First-principles data

## orthorhombic Mo₄CH₂ (Pbam, orthorhombic), (111) slab
PBEsol results
work function: 4.32 eV

## trigonal Al₂IrO₆ (P3̄1m, trigonal), (112̄2) slab
r2SCAN results
work function: 6.56 eV

## Fe2CoIr3 (Cmmm), (511) surface
r2SCAN results
work function: 4.79 eV

## hexagonal WCo₃ (P6̄m2, hexagonal), (112̄1) slab
r2SCAN results
work function: 4.11 eV